Calculated properties

DD-r2SCAN run on β-gallium oxide, lithium at the gallium position neighboring titanium at the gallium position, lowest-energy configuration for each charge state (remark: the supercell may bias an open shell's anisotropy; not checked against measurements) finished: minimum principal component of the elastic dipole tensor, charge state +1, Fermi level at the valence band maximum (positive for expansion) = 2.7 eV, middle eigenvalue of the elastic dipole tensor, charge state +1, EF at the valence band maximum (positive for lattice expansion) = 3.5 eV, largest eigenvalue of the defect force-dipole tensor at charge +1, with the Fermi level at the valence band edge (positive when the defect expands the lattice) = 9.4 eV
HSEsol run on wurtzite aluminum nitride (space group #186), magnesium at the aluminum position neighboring zirconium at the aluminum position, lowest-energy configuration for each charge state (remark: not checked against measurements) finished: minimum principal component of the elastic dipole tensor, charge state +1, Fermi level at the valence band maximum (positive for expansion) = 15.7 eV, middle eigenvalue of the elastic dipole tensor, charge state +1, EF at the valence band maximum (positive for lattice expansion) = 18.9 eV, largest eigenvalue of the defect force-dipole tensor at charge +1, with the Fermi level at the valence band edge (positive when the defect expands the lattice) = 19.0 eV
hybrid DFT (HSE06) run on 4H-silicon carbide, magnesium at the silicon position neighboring phosphorus at the carbon position, lowest-energy configuration for each charge state (remark: not checked against measurements) finished: lowest principal value of the force dipole tensor at defect charge q = 0 (positive when it dilates the crystal) = 18.2 eV, middle principal value of the elastic dipole tensor Pij at q = 0 (positive = expands the crystal) = 27.1 eV, maximum eigenvalue of the elastic dipole tensor Pij for q = 0 (positive = expansive) = 31.1 eV
hybrid DFT (HSE06) run on α-quartz silica (space group #154), hafnium at the silicon position neighboring zirconium at the silicon position, lowest-energy configuration for each charge state (remark: the supercell may bias an open shell's anisotropy; depends on the cell's size; not checked against measurements) finished: minimum principal component of the elastic dipole tensor, charge state +1, Fermi level at the valence band maximum (positive for expansion) = -3.3 eV, middle eigenvalue of the elastic dipole tensor, charge state +1, EF at the valence band maximum (positive for lattice expansion) = 1.9 eV, largest eigenvalue of the defect force-dipole tensor at charge +1, with the Fermi level at the valence band edge (positive when the defect expands the lattice) = 12.8 eV
hybrid DFT (HSE06) run on α-alumina (space group #167), hafnium at the aluminum position neighboring an aluminum-site vacancy, lowest-energy configuration for each charge state (remark: the supercell may bias an open shell's anisotropy; not checked against measurements) finished: minimum principal component of the elastic dipole tensor, charge state -1, Fermi level at the valence band maximum (positive for expansion) = 14.6 eV, middle eigenvalue of the elastic dipole tensor, charge state -1, EF at the valence band maximum (positive for lattice expansion) = 21.0 eV, largest eigenvalue of the defect force-dipole tensor at charge -1, with the Fermi level at the valence band edge (positive when the defect expands the lattice) = 28.2 eV
DD-r2SCAN run on monoclinic hafnium oxide (space group #14), lutetium at the hafnium position neighboring tin at the hafnium position, lowest-energy configuration for each charge state (remark: not checked against measurements) finished: minimum principal component of the elastic dipole tensor, charge state -1, Fermi level at the valence band maximum (positive for expansion) = 3.1 eV, middle eigenvalue of the elastic dipole tensor, charge state -1, EF at the valence band maximum (positive for lattice expansion) = 6.6 eV, largest eigenvalue of the defect force-dipole tensor at charge -1, with the Fermi level at the valence band edge (positive when the defect expands the lattice) = 13.6 eV
DFT (r2SCAN) run on wurtzite gallium nitride (space group #186), sulfur at the nitrogen position neighboring a native nitrogen interstitial, lowest-energy configuration for each charge state (remark: not checked against measurements) finished: lowest principal value of the force dipole tensor at defect charge q = 0 (positive when it dilates the crystal) = 19.6 eV, middle principal value of the elastic dipole tensor Pij at q = 0 (positive = expands the crystal) = 24.1 eV, maximum eigenvalue of the elastic dipole tensor Pij for q = 0 (positive = expansive) = 32.6 eV
DFT (r2SCAN) run on m-zirconia, carbon at the oxygen position neighboring lanthanum at the zirconium position, lowest-energy configuration for each charge state (remark: not checked against measurements) finished: minimum principal component of the elastic dipole tensor, charge state -1, Fermi level at the valence band maximum (positive for expansion) = 16.6 eV, middle eigenvalue of the elastic dipole tensor, charge state -1, EF at the valence band maximum (positive for lattice expansion) = 20.2 eV, largest eigenvalue of the defect force-dipole tensor at charge -1, with the Fermi level at the valence band edge (positive when the defect expands the lattice) = 28.8 eV